Q: What does transition-state theory on r2SCAN+rVV10 give for (1-ethyl-1,4-cyclohexadiene)(ethylbenzene)ruthenium adsorbed on a full inhibitor layer of bis(dimethylamino)dimethylsilane (bound by SiMe2(NMe2)2 + H* → SiC4H12N* + C2H7N; 2.1 per nm²), less one molecule per cell, on a-SiO₂ (4.1 OH/nm²) (1.45 nm² cell) (remark: not checked against measurements; one patch of a glass that a learned potential made; the reference layer relaxed to a lower form; the slab has a lower form; with estimated vibrations)?
A: The Arrhenius activation energy of molecular desorption at 250 °C is 0.93 eV, the log10 of the prefactor of molecular desorption in s⁻¹ at 250 °C is 19.1, the log10 k_des (k_des in s⁻¹) for desorption of the intact molecule at 150 °C is 8.0, the log10 k_des (k_des in s⁻¹) for desorption of the intact molecule at 250 °C is 10.1 and the log10 k_des (k_des in s⁻¹) for desorption of the intact molecule at 350 °C is 11.6.

Task: estimate the transition-state theory on r2SCAN+rVV10 result for WCl5 adsorbed on a full inhibitor layer of acetic acid (bound by AcOH + OH* → C2H3O2* + H2O; 5.4 per nm²) on a-Al₂O₃ (7.2 OH/nm²) (1.11 nm² cell) (remark: not checked against measurements; one patch of a glass that a learned potential made; the reference layer relaxed to a lower form; the slab has a lower form; with estimated vibrations).
Answer: Arrhenius activation energy of molecular desorption at 400 °C 1.28 eV, log10 of the prefactor of molecular desorption in s⁻¹ at 400 °C 18.1, log10 k_des (k_des in s⁻¹) for desorption of the intact molecule at 250 °C 5.7, log10 k_des (k_des in s⁻¹) for desorption of the intact molecule at 400 °C 8.5 and log10 k_des (k_des in s⁻¹) for desorption of the intact molecule at 550 °C 10.2